According to r2SCAN+rVV10, orthorhombic GaLiS2 (100) has a surface formation energy of 0.67 J/m^2.
According to r2SCAN+rVV10, a (012) slab of Cs2AgTaTe4 (cesium silver tantalum telluride) (space group Fddd, No. 70) (remark: perhaps lowered by a distortion) has a surface formation energy of 0.23 J/m^2.
According to DFT (r2SCAN), the (310) surface of Ba3O2 (space group I41md) has a surface formation energy of 0.32 J/m^2.
At the r2SCAN+rVV10 level, a (210) slab of Cd3ZnTe4 (cadmium zinc telluride) (space group P-43m, No. 215) shows a surface formation energy of 0.46 J/m^2.
At the DFT (r2SCAN) level, Ag4TeSe5 (321) (space group I4/m, No. 87) shows a surface formation energy of 0.36 J/m^2.
At the DFT (r2SCAN) level, a (10-12) slab of ScWSi (scandium tungsten silicide) (space group P-62m, No. 189) shows a surface formation energy of 2.15 J/m^2.
According to DFT (r2SCAN), Zr4CN3 (01-18) (space group R-3m, No. 166) has a surface formation energy of 1.61 J/m^2.
At the DFT (r2SCAN) level, the (311) surface of Ti4Cd2N (space group Fd-3m) shows a surface formation energy of 1.36 J/m^2.